Calculated properties

Al9Cu4Pt2 (R3), neutral aluminum vacancy defect (Vac_Al) (site 5 of 5), calculated in a cell of 30 atoms | r2SCAN+D3(BJ) | density of states within about 0.4 eV of the Fermi level: 0.187 states/eV per atom
(100)-oriented Ga2ZnPt2 surface (P4/mbm), d_slab = 3.5 Å | PBEsol | density of states within about 0.2 eV of the Fermi level: 0.668 states/eV per atom
(110)-oriented NiScMg surface (P4/mmm), d_slab = 4.5 Å | HSE06 (remark: doubtful: it includes the strain energy of another functional's geometry) | surface energy: 1.2 J/m2
Pd4Cu3Ga2 (P-3m1), (10-10) surface, 3.6 Å film | HSE06 (remark: doubtful) | density of states within about 0.2 eV of the Fermi level: 0.208 states/eV per atom
Sc3GaO (Cmcm), (110) surface, 9.5 Å film | PBEsol | work function: 3.1 eV
Mn6W2MoSi3 (C2/m) | PET-OMat-S (machine-learned potential) | bulk modulus: 267 GPa
GaPt6Hf (P4/mmm), neutral platinum vacancy defect (Vac_Pt) (next to 4 Ga and 8 Pt), calculated in a cell of 32 atoms | rMS-RPBEl | density of states within about 0.4 eV of the Fermi level: 0.458 states/eV per atom
Ga5Mn (I4/mcm), zinc-on-gallium substitution (Zn_Ga) (9-fold site), 1-in-20 replacement | PBEsol | density of states within about 0.4 eV of the Fermi level: 0.623 states/eV per atom | spin polarisation near the Fermi level: -15.85 % | net spin moment of the cell: 5.901 μB | largest spin moment on one atom: 1.552 μB
MnRhNiGa (F-43m), (110) surface, 6.2 Å film | r2SCAN+rVV10 | density of states within about 0.2 eV of the Fermi level: 0.497 states/eV per atom | spin polarisation near the Fermi level: -10.76 % | largest spin moment on one atom: 4.189 μB
Sn2CdMg3O8 (Imm2) | B1WC | calculated widest gap near the Fermi level: 3.493 eV | calculated gap between filled and empty levels: 3.493 eV
(110)-oriented Al2PdPtBa surface (Cmme), d_slab = 6.7 Å | MACE-MPA-0 (machine-learned potential) | surface energy: 0.8 J/m2
(100)-oriented Sr5SSe4 surface (I4/mmm), d_slab = 6.5 Å | HISS | calculated smallest direct gap: 2.135 eV
Cd2SiGeO6 (R3) | SCAN (remark: doubtful: it includes the strain energy of another functional's geometry) | formation energy: -2.0 eV/atom
ThOHCl (R-3m), sheet, 3 layers | r2SCAN+D3(BJ) | height between the outermost atoms: 27.35 Å | mean spacing of the layers: 10.07 Å
InLaMgSr (F-43m), neutral lanthanum vacancy defect (Vac_La), 32 atoms per supercell, pure elements as reference | HSE06 (remark: doubtful: it includes the strain energy of another functional's geometry) | formation energy: 1.4 eV
V5Sn (Cmmm), (100) surface, 8.7 Å film | HSE06 (remark: doubtful: it includes the strain energy of another functional's geometry) | surface energy: 2.4 J/m2